Computed values

Formula, Symmetry, System, Theory, Surface energy [J/m²]
Ca3Hg2, P4/mbm, "(100) surface, 12.6 Å film", PBEsol, 0.7